Simulation summary

We ran ωB97X-D3(BJ) on gaseous IrI(CO)3⁺ (doublet, cation of: tricarbonyliodoiridium) and found that its widest angle at iridium between Ir–C and Ir–I bonds is 153 °.